Computed values

[rev-vdW-DF2] HfCpCl3 adsorbed on Hf/N-terminated HfN(100): shortest Hf–N bond length between adsorbate and surface = 2.30 angstrom, shortest hafnium-hafnium bond from adsorbate to surface = 3.09 angstrom, shortest C–Hf bond length between adsorbate and surface = 2.79 angstrom, shortest Cl–Hf bond length between adsorbate and surface = 2.54 angstrom, longest intra-adsorbate Hf-C bond length = 2.54 angstrom, longest intra-adsorbate C-C bond length = 1.43 angstrom
[G0W0@ωB97X-D3(BJ)//ωB97X-D3(BJ)] gaseous Ge(NHMe)(NEtMe), name: (ethylmethylamido)(methylamido)germanium (remark: not checked against measurements): E_B of occupied level 15 (numbered from the HOMO, degenerate levels grouped) = 21.4 eV, E_B of occupied level 16 (numbered from the HOMO, degenerate levels grouped) = 21.8 eV, E_B of occupied level 17 (numbered from the HOMO, degenerate levels grouped) = 23.9 eV, E_B of occupied level 18 (numbered from the HOMO, degenerate levels grouped) = 26.7 eV, E_B of occupied level 19 (numbered from the HOMO, degenerate levels grouped) = 27.5 eV
[r2SCAN molecular dynamics] AlF3, F knock-on, 176-atom α-AlF3 supercell at 0 K, 2-fold Al-coordinated recoil atom, kicked ≈3° from a bond, back away from the neighbour, 29° to the nearest bond, 57° off the c axis, b = 0.8 Å for the F atom 5.0 Å ahead, one trajectory, T_recoil = 39.1 eV: ΔE_pot at 30.71 fs (relative to the pristine crystal) = 18.88 eV, ΔE_pot at 46.53 fs (relative to the pristine crystal) = 24.74 eV, ΔE_pot at 67.36 fs (relative to the pristine crystal) = 27.32 eV, ΔE_pot at 102.41 fs (relative to the pristine crystal) = 22.60 eV, ΔE_pot at 153.81 fs (relative to the pristine crystal) = 20.29 eV, ΔE_pot at 227.25 fs (relative to the pristine crystal) = 18.40 eV
[r2SCAN-D4/SMD//B3LYP-D4 with no outer waters] aqueous conversion of [WF3(OH)(H2O)2] (octahedral, triplet) to [WF3(OH)(H2O)2] (octahedral, singlet) (remark: not checked against measurements): standard Gibbs energy change (ΔG°, 25 °C) = 77.7 kJ/mol
[optB86b-vdW] a parallel bilayer of GaSe-type AlS on HfS2 in AbC CaaC stacking, sites lettered from the bottom, anions in capitals, strained to a common lattice (remark: not checked against measurements): energy relative to AbC AbbA stacking = 68.44 meV per unit cell, vertical distance between the nearest atomic planes of adjacent layers = 3.595 angstrom, electrostatic potential step Δφ across the slab (vacuum above minus below) = 128.4 mV
[r2SCAN meta-GGA] interstitial H atom near the interface of a Si2N2O layer on Si(001), depth 1.3 Å into Si measured from interface 2, 2 Si neighbours bonded at charge +1, 1 Si at charge -1, Fermi energy at the Si VBM, H2-molecule reference (remark: one site in one model; not checked against measurements): E_f (q = +1) = 0.42 eV, E_f (q = 0) = 1.01 eV, E_f (q = -1) = 1.71 eV
[LDA on r2SCAN+rVV10 geometries] substrate-free ZrO2 film 6 cation layers thick, cut parallel to the (-111) plane of the monoclinic P21/c crystal, bare, La_Zr (1) and F_O (1) per 44 Å² cell, both in the outermost cation layer (remark: not checked against measurements): ΔE_sol for host + hexagonal La2O3 + HF → La-doped host + monoclinic ZrO2 + H2O = -2.443 eV per La, change in the vacuum level difference across the slab relative to the undoped slab (surface closer to the dopants minus surface farther away) = -0.74 eV
[rev-vdW-DF2] Mg/TiN(100) (single adatom, bare surface) (remark: the same calculation in r2SCAN+rVV10 missed its lab check on metal adatoms; the program warned about an electronic state): adatom adsorption energy, E_ads = E(slab+atom) − E(slab) − E(atom) = -0.614 eV